First-principles data

cadmium beryllium selenide (CdBeSe2) (Pna21) by r2SCAN, at 0 K, by one route => spontaneous polarisation 58.4 μC/cm²
MgCd2S3 (Cmc21) by r2SCAN, at 0 K, by one route => spontaneous polarisation 53.3 μC/cm²
barium bismuth oxide (Ba4Bi2O) (I4mm) by r2SCAN, at 0 K, by one route => spontaneous polarisation 9.9 μC/cm²